Simulation summary

Task: estimate the RPBE//r2SCAN+rVV10 result for the reaction MoO2Cl2 → MoO2Cl* + Cl* (dissociative adsorption) on Ru(0001), with a quarter layer of O in hcp hollows (2×2) (1.01 nm² cell) (remark: r2SCAN+rVV10 missed its lab check on barriers; a barrierless path may exist; the path was followed in a higher electronic state).
Answer: E_a from the adsorbed state 0.25 eV, transition state energy with respect to the isolated reactants 0.16 eV and barrier for the reverse reaction 0.20 eV

Task: estimate the HSE result for W at the Al position in alpha-aluminum oxide (remark: this charge state isn't settled).
Answer: distance between W and its nearest neighbor O in the 0 charge state 2.04 Å, off-center displacement of W (charge state 0) 0.01 Å, distance between W and its nearest neighbor O in the -1 charge state 2.10 Å, off-center displacement of W (charge state -1) 0.16 Å, distance between W and its nearest neighbor O in the -2 charge state 2.09 Å and off-center displacement of W (charge state -2) 0.11 Å

Task: estimate the optB88-vdW//rev-vdW-DF2 result for the surface reaction CH2OH_ads → CH2_ads + OH_ads over Mo(111) (remark: not checked against measurements).
Answer: Δ_rE for separately adsorbed species -1.31 eV

Q: What does r²SCAN give for a single O atom inserted into amorphous Ta4N (in one cell, at the most stable site, with nearby atoms Ta 2.11, Ta 2.12, Ta 2.14, Ta 2.16, Ta 2.20 Å away) (remark: a learned potential made the glass)?
A: The O Bader charge is -1.38 e, the approximate partial volume of O is 4.7 Å³ and the maximum atomic displacement in the host (occurring for Ta) is 0.16 Å.

Task: estimate the PBEsol + Boltzmann transport with a constant relaxation time result for TiSi2-type titanium digermanide (r2SCAN structure, axes a < b < c) (remark: the same calculation in r2SCAN missed its lab check on Hall coefficients for a constant mean free path; the mean Hall coefficient's sign depends on the scattering that is assumed).
Answer: normal Hall coefficient at 295 K (low field along a, negative for n-type conduction) -0.843 ×10⁻¹⁰ m³/C, ordinary low-field Hall coefficient R_H for B ∥ b at 295 K (negative for electrons) -1.36 ×10⁻¹⁰ m³/C, ordinary Hall resistivity per unit field ρ_H/B at 295 K for weak B along c (negative for electron-like conduction) -1.23 ×10⁻¹⁰ m³/C and ordinary ⟨R_H⟩ (295 K, B → 0, orientation average) -1.14 ×10⁻¹⁰ m³/C

Task: estimate the r2SCAN+rVV10 result for a surface W atom (bonded to 10 W, and to Cl of the adsorbate; level with the adsorbate-free surface's top heavy atom; one of 7 alike) beside reacted WCl5 (split into Cl3W (on W) and 2 × Cl (on W)) on clean (110) surface of tungsten (coverage 0.88 per nm²) (remark: other products may be lower).
Answer: minimum W–W bond length 2.69 Å, largest bonded W–W distance 3.17 Å and d(W–Cl_ads) 2.59 Å

Q: What does rev-vdW-DF2 give for Hf(HBr)(NH)Br3 adsorbed on the Hf/N-terminated HfN(100) surface (remark: the program warned about an electronic state)?
A: The intra-adsorbate Hf–N bond length is 1.99 Å and the intra-adsorbate N–H bond length is 1.02 Å.

Q: What does GGA-PBEsol give for Pd_6 cluster on the clean TiN(100) surface (unreacted with the surface) (remark: the same calculation in r2SCAN+rVV10 missed its lab check; a larger cell may hold a lower, longer shape)?
A: The energy of the heaped or upright form less the flat-lying form is -0.27 eV.